{"compound": "NbV4Pd5", "space_group": "P4/mmm", "method": "PET-OMat-S (machine-learned potential)", "remark": "without LO-TO splitting", "top optical phonon [cm⁻¹]": 274}
{"compound": "Pu", "space_group": "Fddd", "system": "(010)-plane biaxial strain: +1.2%", "method": "DFT (PBEsol)", "remark": "without LO-TO splitting", "top optical phonon [cm⁻¹]": 196}
{"compound": "Ba3ZnO4", "space_group": "R-3c", "method": "DFT (PBEsol)", "remark": "without LO-TO splitting", "top optical phonon [cm⁻¹]": 569}
{"compound": "IrPt2Cu3", "space_group": "Pmmm", "method": "HSE12s", "remark": "without LO-TO splitting", "top optical phonon [cm⁻¹]": 209}
{"compound": "YSc2SiC", "space_group": "P4/mmm", "method": "hybrid DFT (HSE06)", "remark": "without LO-TO splitting", "top optical phonon [cm⁻¹]": 530}
{"compound": "KMnC3N3", "space_group": "Fm-3m", "method": "SevenNet-0 (machine-learned potential)", "remark": "without LO-TO splitting", "top optical phonon [cm⁻¹]": 1998}
{"compound": "Ti3TaC3", "space_group": "Cmcm", "method": "DFT (PBEsol)", "remark": "without LO-TO splitting", "top optical phonon [cm⁻¹]": 686}
{"compound": "Ca3MgZn2N2Sb2", "space_group": "Pm", "method": "PET-OMat-S (machine-learned potential)", "remark": "without LO-TO splitting", "top optical phonon [cm⁻¹]": 577}
{"compound": "Fe3CoNi12", "space_group": "P4/mmm", "method": "MEAM (force field)", "remark": "without LO-TO splitting", "top optical phonon [cm⁻¹]": 307}
{"compound": "In5BiSe4", "space_group": "Immm", "method": "PET-OMat-S (machine-learned potential)", "remark": "without LO-TO splitting", "top optical phonon [cm⁻¹]": 138}
{"compound": "FeCo3Pt", "space_group": "P21/m", "method": "PET-OMat-S (machine-learned potential)", "remark": "without LO-TO splitting", "top optical phonon [cm⁻¹]": 245}
{"compound": "Mn2Fe2Pt3", "space_group": "Imm2", "method": "MACE-MPA-0 (machine-learned potential)", "remark": "without LO-TO splitting", "top optical phonon [cm⁻¹]": 213}